Calculated properties

compound	symmetry	functional	remark	photon energy at which the direct absorption coefficient reaches 1 μm⁻¹ [eV]	calculated absorption onset energy minus bandgap [eV]	photon energy at which the direct absorption coefficient reaches 10 μm⁻¹ [eV]	direct-transition absorption coefficient α(589 nm) [per μm]	ideal solar cell efficiency for a 0.5 μm thick absorber with direct absorption only [%]
orthorhombic NaCaMnO₄	Cmcm	r²SCAN+U shifted to the HSE06 gap	-	3.75	0.17	3.79	0.00	0.4
monoclinic SbB₃O₆	C2	r²SCAN shifted to the HSE06 gap	-	5.85	0.53	5.88	0.00	0.0
C6H8Cl2N2O2Zn	Pc	r²SCAN+rVV10 shifted to the HSE06 gap	-	5.84	0.01	5.87	0.00	0.0
monoclinic Ca₂CrSbO₆	P2₁/c	r²SCAN+U shifted to the HSE06 gap	-	4.10	0.51	5.46	0.00	0.1
monazite CePO₄	-	r²SCAN+U shifted to the HSE06 gap	-	4.73	0.09	7.47	0.00	0.0
Rb2Ca(CO3)2	R-3m	r²SCAN shifted to the HSE06 gap	-	7.85	1.47	8.11	0.00	0.0
hexagonal Ba₂FeNbO₆	P6₃/mmc	r²SCAN+U shifted to the HSE06 gap	-	3.39	0.62	4.10	0.00	2.2
KTlIn2Cl8	I-4	r²SCAN+rVV10 shifted to the HSE06 gap	-	4.71	0.09	4.73	0.00	0.0
triclinic C₁₆H₁₄N₄NiO₆S₄	P1̄	r²SCAN+rVV10 shifted to the HSE06 gap	-	2.81	0.17	2.88	0.00	6.0
monoclinic CoVO₄	C2/m	r²SCAN+U shifted to the HSE06 gap	-	3.32	0.05	3.58	0.00	2.1
tetragonal BaAcFeO₄	I4mm	r²SCAN+U shifted to the HSE06 gap	-	3.78	0.12	3.94	0.00	0.4
trigonal RaInIO₆	P312	r²SCAN shifted to the HSE06 gap	-	4.69	0.77	5.18	0.00	0.0
orthorhombic Tm₃GaO₆	Cmc2₁	r²SCAN shifted to the HSE06 gap	4f levels left out	5.54	0.20	6.26	0.00	0.0
orthorhombic BaMgS₂	Pmmn	r²SCAN+rVV10 shifted to the HSE06 gap	-	3.61	0.39	4.38	0.00	0.8
Sc2UO6	P42/mnm	r²SCAN shifted to the HSE06 gap	-	3.87	0.12	4.86	0.00	0.1
tetragonal Cs₂RbCd₂Cl₇	I4/mmm	r²SCAN+rVV10 shifted to the HSE06 gap	-	4.49	0.61	5.99	0.00	0.0
rhombohedral Na₃(CO₃)Cl	R3̄c	r²SCAN shifted to the HSE06 gap	-	7.23	1.17	8.06	0.00	0.0
C16H19N2Sb	P-1	r²SCAN+rVV10 shifted to the HSE06 gap	-	3.05	0.03	3.09	0.00	2.4
monoclinic MnP₂O₈	C2/c	r²SCAN+U shifted to the HSE06 gap	-	3.42	0.06	3.64	0.00	1.6
monoclinic C₁₀H₁₀N₁₂O₂Zn	P2₁/c	r²SCAN+rVV10 shifted to the HSE06 gap	-	4.22	0.18	4.48	0.00	0.0
triclinic C₂H₆N₈O₃	P1̄	r²SCAN+rVV10 shifted to the HSE06 gap	-	3.02	0.07	3.33	0.00	4.2
TlV3O8	P21/m	r²SCAN shifted to the HSE06 gap	-	3.27	0.41	3.49	0.00	2.7
monoclinic C₃H₃CuN₂	P2₁/c	r²SCAN+rVV10 shifted to the HSE06 gap	-	4.10	0.21	4.22	0.00	0.0
rhombohedral Na₂LiPuBr₆	R3	r²SCAN+rVV10 shifted to the HSE06 gap	-	3.81	0.42	5.41	0.00	0.2